First-principles data

DFT-r2SCAN predicts that Cu segregant at the N-terminated Rh(111)/WC-type TaN(0001) coincidence interface (areal solute density 1/1.00 nm⁻², commensurate 16:13 surface cells, θ = 13.9°, ε(TaN) = 1.5%, 1.5%) (remark: not checked against measurements; an idealized interface, with no sites tried inside the TaN) has an impurity segregation energy from substitutional solution in bulk rhodium, energetically most favourable site (negative if bound) of -0.55 eV.
DFT-r2SCAN predicts that Ge segregant at the coincidence interface between Rh(111) and β-Si3N4(0001) (on the highest-compression Rh site, 1 solute per 1.56 nm², 25:3 surface-cell ratio, 30° in-plane rotation, Si3N4 under 2% and 2% strain) (remark: not checked against measurements; an idealized interface, with no sites tried inside the Si3N4) has a ΔE_seg (bulk Rh substitutional reference, negative = exothermic segregation) of 0.29 eV.
DFT-r2SCAN predicts that Sn-doped Σ9 (221)[1-10] symmetric tilt grain boundary of fcc Rh (1 solute atom per 0.87 nm²) (remark: this method missed its lab check) has an impurity segregation energy from substitutional solution in bulk rhodium, energetically most favourable site (negative if bound) of -0.25 eV.